Calculated properties

crystal  symmetry  method  G$_{VRH}$ [GPa]  VRH-averaged elastic modulus E [GPa]  Hill-averaged Poisson ratio  Vickers hardness (empirical model) [GPa]  longitudinal wave speed c$_{L}$ in a polycrystal [km s⁻¹]  S-wave velocity of the polycrystalline material [km s⁻¹]
orthorhombic GaAlNP  Pmn2$_{1}$, orthorhombic  DFT (r2SCAN)  66.06  167.3  0.266  9.975  7.326  4.137